DFT results

- ordered Ga0.75Al0.25P [P-43m, no. 215], substitutional strontium on the gallium site, alloy with ordered site occupancies: HSE06 (remark: not checked against measurements) E_ZPL (electron capture, initial charge 0) 1.70 eV, dFC (electron capture, initial charge state 0) 0.18 eV, avg. phonon energy (e⁻ capture at q = 0) 31 meV, classical barrier for nonradiative electron capture in the 0 charge state 3.25 eV, peak emission energy Eem for electron capture at charge 0 (if radiative) 1.52 eV, spectral width of the emission at T = 300 K (e⁻ capture, initial q = 0) 0.24 eV